HfZrN in Cmmm | PET-OMat-S (machine-learned potential) | lowest zone-center optical phonon frequency (negative if imaginary): -91.20 cm-1